Computed values

Zr-Pt-Ga compound ZrPtGa (No. 190), at the r2SCAN equilibrium geometry / r2SCAN + SOC + Boltzmann transport with a constant mean free path (remark: the same calculation in r2SCAN missed its lab check; so anisotropic that a polycrystal's value can lie far from the mean) / ordinary low-field Hall coefficient RH for B ∥ a at 295 K (negative for electrons): -4.89 ×10⁻¹⁰ m³/C / low-field ordinary RH (295 K, H ∥ c): 11.9 ×10⁻¹⁰ m³/C / ordinary RH at 295 K (low-field limit, directional average, negative if electron-like): 0.692 ×10⁻¹⁰ m³/C
vacancy-compensated layered hexagonal GaN (buckling fixed at zero, 12.5 cation% Mg, 4.17% of N sites vacant), cell and ions relaxed to zero stress, single Ga42Mg6N46 SQS cell / LDA (remark: not checked against measurements) / a-axis lattice parameter: 3.328 Å / c-axis length: 4.561 Å
first transition state in the aqueous cleavage of the Si-O bond of SiF3-OSiH3 (a cluster model of SiO2) by HF with acetic acid, 3 further explicit waters, etchant at 1 mol/L, its parts already together, associative path; at this point: Si-F forms and H transfer / B3LYP-D4/C-PCM / Si(central)–O(leaving) bond length: 1.598 Å / imaginary frequency (absolute value): 259 cm-1 / interatomic distance r(Si-F) for the developing bond: 2.267 Å / angle between the forming bond and the leaving-group bond: 82 deg
the gas-phase dissociative ionization e⁻ + ZnCl2(SMe2) → ZnCl(SMe2) + Cl⁺ + 2 e⁻ / B2GP-PLYP-D3(BJ)//ωB97X-D3(BJ) (remark: not checked against measurements) / 0 K thermochemical limit for the reaction: 17.43 eV
gaseous Ni(CNMe)⁺, doublet, cation of: (methyl isocyanide)nickel / ωB97X-D3(BJ) / centre-to-ligand Ni–C distance: 1.910 Å
rhombohedral LaAlO3 (R-3c), Sn on Al's site, charge +1 / r²SCAN / mean QTAIM charge q(O) of 6 atoms 2.0 Å from the centre of the defect: -1.46 e / mean QTAIM charge q(La) of 8 atoms 3.4 Å from the centre of the defect: 2.15 e / Bader effective charge of an individual Al atom at a distance of 3.8 Å from the defect center: 2.52 e / Bader effective charge of an individual Al atom at a distance of 5.4 Å from the defect center: 2.52 e
suspended 4-cation-layer-thick TiO2 membrane cut parallel to the (101) plane of anatase (I41/amd), ε∥ = -2% (biaxial), no surface passivation / r2SCAN on r2SCAN+rVV10 geometries (remark: not checked against measurements; these methods wrongly put other TiO2 phases below rutile) / energy relative to the bulk rutile (P42/mnm) phase without strain: 178.4 meV per cation / energy of the equally strained crystal that it was cut from relative to the bulk rutile (P42/mnm) phase without strain: -12.1 meV per cation
clean amorphous HfO2 surface, etch step *Hf + *OH + HBr(g) → *Hf-Br + H2O(g) (HBr turning OH into H2O; once the site has reacted with 1 HBr), surface unit cell of 1.19 nm² / HSE06-D3(BJ)//r2SCAN+rVV10 (remark: not checked against measurements; a better way to the gas may need less; one patch of a glass that a learned potential made) / ΔE_des of the gaseous product: 0.75 eV
Y-Cd compound YCd3 (No. 225), at the r2SCAN equilibrium geometry / GGA-PBEsol / mean Fermi velocity vF: 8.56 ×10⁵ m/s
p(2×2) asymmetric-dimer phase of bare Si(100), band of the symmetric C-H stretch of CH3 bonded to Si (3 modes per cell) at the reacting site after the step SiMe3(NMe2) → SiMe3* + NMe2*, 1.2 nm² supercell / r2SCAN+rVV10 (remark: the product may have lower forms) / ν̃_harm of the band's lowest-wavenumber component: 2987 cm-1 / upper end of the band's harmonic frequency range: 3010 cm-1
gaseous BEtCl2 / PBE0-D3(BJ) / d_B-C (central atom-ligand bond): 1.556 Å / d_B-Cl (central atom-ligand bond): 1.749 Å / intrinsic atomic orbital charge on the central B: 0.24 e / Bader charge of the central B atom: 2.02 e
TiO2:Sc (rutile, 2 Sc_Ti + 1 V_O in 8 f.u.), epitaxial (001) film at -2% biaxial strain, lowest in energy of the configurations tested, Imm2, referred to ideal rutile axes, a ≤ b / GGA-PBEsol (remark: the same calculation in r2SCAN+rVV10 missed its lab check; r2SCAN+rVV10 missed a lab check of how strain shifts anatase's soft mode; undoped rutile TiO2 comes out much too soft) / soft-mode frequency along the a axis: 216 cm-1 / b-axis soft-mode frequency: 216 cm-1 / soft-mode frequency (E ∥ c): 257 cm-1 / soft-mode fraction of the ionic dielectric constant along a: 0.23 / b-axis soft-mode contribution normalized to the b-axis ionic dielectric constant: 0.23 / proportion of the ionic dielectric response along c arising from the soft phonon: 0.36
sublimation Ga2(C2H4S2)2(Me)2(s) → Ga2(C2H4S2)2(Me)2(g) (C2H4S2 has SMILES [S-]CC[S-]), crystalline molecular solid, P-1 symmetry, primitive-cell Z = 1 / PBE0-D4//rev-vdW-DF2 (remark: the same calculation in rev-vdW-DF2 missed its lab check on differences between like compounds; a free molecule has an imaginary mode) / electronic sublimation energy (no vibrational corrections): 144.6 kJ mol⁻¹ / ΔH_sub(298 K): 137.8 kJ mol⁻¹ / D4 vdW part of the vibrationless sublimation energy: 135.9 kJ mol⁻¹
hydroxylated MgO(111) with 13.1 μ-OH per nm², reaction O-H* + SiMe3(NMe2) → O-SiMe3* + HNMe2 (first ligand exchange), surface cell area 0.91 nm² / r2SCAN+rVV10 (remark: this method missed its lab check on barriers; a lower path may exist; other bonds change too; the saddle covers only part of the step) / activation energy from the adsorbed state: 1.98 eV / apparent barrier referenced to separated reactants: 1.37 eV / reverse barrier from the adsorbed products: 2.74 eV / overall activation energy, largest rise from any state to a later one, with desorption included: 1.98 eV
the reaction SiCl2I* → SiCl2* + I* on Si-terminated TiSi(210) (axes b < c < a) / r2SCAN+rVV10//rev-vdW-DF2 (remark: not checked against measurements) / reaction energy E_rxn, non-interacting separate adsorbates: 0.00 eV
a-InGaZnO4 at a low density of 4.75 g/cm³, O atom (neighbours Zn at 1.97 Å (which has 3 O), Zn at 2.11 Å (3 O), In at 2.15 Å (5 O), In at 2.16 Å (5 O); 2.72 Å from the defect) at an O vacancy holding one H (charge +1; as H on metal; the missing O was bonded to 1 In and 3 Zn; nearest metals Zn at 1.9 Å, In at 1.9 Å, Zn at 2.0 Å, Zn at 3.1 Å and Zn at 3.2 Å) / r2SCAN ΔSCF (remark: not checked against measurements; a learned potential made the glass; without the cell's charged background, about 0.2 eV higher per unit of positive charge) / O 1s BE shift vs. mean O BE of the defect-free film: 0.04 eV